Computed values

crystal  space group  system  theory  result
Ag2S2SnTe  Cmc2_1  uniaxial strain ε = +0.5% along [100]  r2SCAN  ΔE vs. the undeformed cell 0.073 meV per atom; tension-positive uniaxial stress 0.209 GPa
In4Ga2AlAs7 (indium gallium aluminum arsenide)  C2  (001)-plane biaxial strain: +1.6%  r2SCAN  ΔE vs. the undeformed cell 4.586 meV per atom; average in-plane normal stress (+ tensile, − compressive) 1.776 GPa